DFT results

hexagonal La2O3, +2.4% isotropic strain within the (0001) plane by PET-OMat-S (machine-learned potential) → ΔE vs. the undeformed cell 11.87 meV atom⁻¹, average of the two in-plane principal stresses (tension taken as positive) 4.640 GPa
cubic AlSb in F-43m, +3% uniaxial strain parallel to [110] by MACE-MPA-0 (machine-learned potential) → ΔE vs. the undeformed cell 5.432 meV atom⁻¹, σ (uniaxial, tension positive) 1.913 GPa
zinc-blende GaAs in F-43m, +2.4% uniaxial strain along [110] by vdW-DF-cx → ΔE vs. the undeformed cell 4.218 meV atom⁻¹, σ (uniaxial, tension positive) 2.430 GPa
delta-AuSn in P63/mmc, +1.6% biaxial strain in the (11-20) plane by PET-MAD-S 1.6 (machine-learned potential) → ΔE vs. the undeformed cell 3.645 meV atom⁻¹, average of the two in-plane principal stresses (tension taken as positive) 1.356 GPa
2H-SiC, +1.2% uniaxial strain parallel to [0001] by PET-MAD-S 1.6 (machine-learned potential) → ΔE vs. the undeformed cell 2.234 meV atom⁻¹, σ (uniaxial, tension positive) 5.741 GPa
trigonal Al3AsSb2 in P3m1, +3% uniaxial strain parallel to [0001] by PET-OMAD-S (machine-learned potential) → ΔE vs. the undeformed cell 7.064 meV atom⁻¹, σ (uniaxial, tension positive) 2.805 GPa
hexagonal GaN, -2% isotropic strain within the (0001) plane by SevenNet-0 (machine-learned potential) → ΔE vs. the undeformed cell 11.79 meV atom⁻¹, average of the two in-plane principal stresses (tension taken as positive) -8.280 GPa
wurtzite InN, uniaxial ε_[0001] = +1%, ε⊥ = 0 by DFT-PBEsol → ΔE vs. the undeformed cell 1.028 meV atom⁻¹, σ (uniaxial, tension positive) 2.186 GPa
KO3Br in R3m, +1.2% biaxial strain in the (0001) plane by DFT (r2SCAN) → ΔE vs. the undeformed cell 0.631 meV atom⁻¹, average of the two in-plane principal stresses (tension taken as positive) 0.558 GPa
cubic perovskite CsCdF3, +1% isotropic strain within the (001) plane by DFT (LDA) → ΔE vs. the undeformed cell 1.672 meV atom⁻¹, average of the two in-plane principal stresses (tension taken as positive) 1.572 GPa
hcp Mg, +1.5% isotropic strain within the (0001) plane by DFT-PBE (remark: doubtful) → ΔE vs. the undeformed cell 2.370 meV atom⁻¹
quartz (SiO2) in P3121, +1.2% isotropic strain within the (0001) plane by BKS (force field) → ΔE vs. the undeformed cell 1.056 meV atom⁻¹, average of the two in-plane principal stresses (tension taken as positive) 1.086 GPa
rock-salt PbSe in Fm-3m, under biaxial strain of -2.4% in the (001) plane, other dimensions fixed by PBEsol+SOC → ΔE vs. the undeformed cell 17.08 meV atom⁻¹, average of the two in-plane principal stresses (tension taken as positive) -4.302 GPa
CaF2-type PtAl2, +4.5% isotropic strain within the (110) plane by DFT-PBEsol (remark: doubtful) → ΔE vs. the undeformed cell 27.73 meV atom⁻¹
face-centered cubic Al, uniaxial ε_[110] = +1%, ε⊥ = 0 by PET-MAD-S 1.6 (machine-learned potential) → ΔE vs. the undeformed cell 0.575 meV atom⁻¹, σ (uniaxial, tension positive) 1.193 GPa
gray antimony (Sb), +2% isotropic strain within the (0001) plane by optB88-vdW → ΔE vs. the undeformed cell 6.985 meV atom⁻¹, average of the two in-plane principal stresses (tension taken as positive) 1.708 GPa